Calculated properties

r²SCAN predicts that tin on the silicon sublattice at the Si-core Lomer dislocation in SiC in F-43m, No. 216 (Burgers vector 1/2⟨110⟩, line along ⟨110⟩, glide plane (001), core structure: 5/7 ring, one defect per 12.3 Å of line) (remark: the crystal between the cell's cores is strongly sheared) has a shortest interatomic distance to Sn at the core in charge state 0 of 2.16 Å, a q_Löwdin(Sn) at the dislocation core, defect charge q = 0 of 0.99 e, a core-centre distance of the minimum-energy site, charge 0 of 2.4 Å and an excess Voronoi cell volume in the defect-free core at its preferred segregation site (charge state 0) of 12.6 %.